| compound | space group | case | theory | calculated band-gap energy [eV] |
|---|---|---|---|---|
| VMo | Pmmn | (010) slab, d_slab = 13.0 Å | HISS | 0.00 |
| SnGeBi2Se5 | Cm | (010) slab, d_slab = 5.8 Å | HISS+SOC | 1.37 |
| YTiCu2Pd4 | Pmm2 | - | HSE06 hybrid DFT | 0.00 |
| Y4Cd4AlGa3 | Imm2 | - | GGA-PBEsol | 0.00 |